bare Cu2O(111), ordered monolayer of the thiol C7H8S (R-SH → RS* + H*, R = benzyl, H* on a surface anion) / rev-vdW-DF2 (remark: this kind of calculation missed its lab check; a non-stoichiometric surface may be more stable; at one density or more, the molecules pull a cation off the surface, and may etch it; at one density or more, includes a rearrangement of the surface) / packing density with the lowest energy per molecule (out of 3.23 and 4.84): 3.23 molecules/nm²
bare (001)-oriented monoclinic WO₃ surface, ordered monolayer of the phosphonic acid C11H25O3P (R-PO(OH)2 → RPO3H* + H*, R = undecyl, H* on a surface anion) / r²SCAN+rVV10 on rev-vdW-DF2 geometries (remark: this kind of calculation missed its lab check; at one density or more, protons moved, so the layer isn't quite the equation's product) / packing density with the lowest energy per molecule (out of 1.84 and 3.69): 3.69 molecules/nm²
bare Cu(111), ordered monolayer of the phosphonic acid C11H25O3P (R-PO(OH)2 → RPO3H* + ½ H2, R = undecyl) / rev-vdW-DF2 (remark: this kind of calculation missed its lab check) / packing density with the lowest energy per molecule (out of 3.64, 4.55 and 5.21): 4.55 molecules/nm²
bare α-Al2O3(0001), ordered monolayer of the carboxylic acid C13H23F3O2 (R-COOH → RCOO* + H*, R = 12,12,12-trifluorododecyl, H* on a surface anion) / optB88-vdW on rev-vdW-DF2 geometries (remark: this kind of calculation missed its lab check; at one density or more, includes a rearrangement of the surface; at one density or more, a surface atom has sunk, which raises the work function, and another form may be as low) / packing density with the lowest energy per molecule (out of 2.56, 3.41 and 3.83): 3.83 molecules/nm²
pristine Ru(0001), ordered monolayer of the alcohol C12H26O (R-OH → RO* + ½ H2, R = dodecyl) / r²SCAN+rVV10 on rev-vdW-DF2 geometries (remark: this kind of calculation missed its lab check) / packing density with the lowest energy per molecule (out of 3.97, 4.54 and 5.29): 4.54 molecules/nm²
bare (1̄11)-oriented monoclinic HfO₂ surface, ordered monolayer of the phosphonic acid C6H6F9O3P (R-PO(OH)2 → RPO3H* + H*, R = 1H,1H,2H,2H-perfluorohexyl, H* on a surface anion) / optB88-vdW on rev-vdW-DF2 geometries (remark: this kind of calculation missed its lab check; at one density or more, protons moved, so the layer isn't quite the equation's product) / packing density with the lowest energy per molecule (out of 2.29 and 3.44): 2.29 molecules/nm²
pristine W(110), ordered monolayer of the thiol C12H23F3S (R-SH → RS* + ½ H2, R = 12,12,12-trifluorododecyl) / BEEF-vdW on rev-vdW-DF2 geometries (remark: this kind of calculation missed its lab check) / packing density with the lowest energy per molecule (out of 3.54, 4.04 and 4.72): 3.54 molecules/nm²
α-quartz SiO₂(0001) slab with a geminal hydroxyl coverage of 9.7 OH/nm², ordered monolayer of the aminosilane C6H17NSi (O-H* + R-SiMe2(NMe2) → O-SiMe2R* + HNMe2, R = ethyl) / rev-vdW-DF2 (remark: this kind of calculation missed its lab check) / packing density with the lowest energy per molecule (out of 1.95, 2.44 and 3.25): 1.95 molecules/nm²
bare Mo(110), ordered monolayer of the phosphonic acid C12H27O3P (R-PO(OH)2 → RPO3H* + ½ H2, R = dodecyl) / r²SCAN+rVV10 on rev-vdW-DF2 geometries (remark: this kind of calculation missed its lab check) / packing density with the lowest energy per molecule (out of 3.58, 4.09 and 4.77): 4.77 molecules/nm²
bare TiN(100), ordered monolayer of the carboxylic acid C3H6O2 (R-COOH → RCOO* + ½ H2, R = ethyl) / optB88-vdW on rev-vdW-DF2 geometries (remark: this kind of calculation missed its lab check) / packing density with the lowest energy per molecule (out of 3.2, 3.74 and 4.48): 4.48 molecules/nm²